Calculated properties

substitutional Al replacing Hf at the monoclinic HfO2 (110) twin boundary (solute on the Hf sublattice 1.8 Å from the boundary plane, charge state -1, coverage one atom per 1.15 nm²) was studied in DFT-r2SCAN (remark: not checked against measurements; no finite-size charge correction), where its impurity segregation energy with respect to a substitutional lattice site in bulk HfO2 (negative if bound) equals 0.17 eV.